Calculated properties

With r2SCAN+rVV10, we obtain for RuIr3GaGe3 in R3 a shear modulus of 37 GPa and a Young's modulus of 101 GPa.
With DD-RSH-CAM with spin-orbit coupling, we obtain for KAuS in Cmcm a computed band gap of 3.90 eV.
Calculations on a Pt5SbSe3(10-2) slab in Pc, monoclinic with r2SCAN yield a surface energy of 0.75 J/m².
With HSE06, we obtain for Au3Sb4Sc3 in I-43d, cubic a computed least direct gap of 1.07 eV.